HSE06 multiphonon capture (equal parabolas, linear coupling) plus radiative capture gives Al$_{4}$Ga$_{32}$N$_{36}$:As a log10 of the hole-capture rate coefficient of -6.80 cm³/s. VASP (HSE06 on PBE+U geometries) predicts that Al$_{12}$Ga$_{24}$N$_{36}$:Cd has a log10 of the hole-capture rate coefficient of -7.81 cm³/s and a radiative electron capture rate constant of 0.413 10⁻¹³ cm³/s. HSE06 multiphonon capture (equal parabolas, linear coupling) plus radiative capture gives GaN:As a log10 of the hole-capture rate coefficient of -6.78 cm³/s.